Simulation summary

* CH$_3$OH* → CH$_2$OH* + H* on Ru(10$\bar{1}$5) already carrying 5.9 × 10¹⁴ C$_2$H$_5$/cm², in-plane cell area 1.35 nm²: RPBE//rev-vdW-DF2 (remark: the layer has a lower arrangement that the search missed; the barrier may be too high, as the path starts above the reactants' lowest state; the layer rearranges into a higher form than its reference, and a lower one may exist; the search may have missed a lower arrangement of the layer) E$_{TS}$ relative to the gas-phase reactant 2.15 eV, ΔE$_{TS}$ relative to the clean surface (gas-phase reference for both) 1.92 eV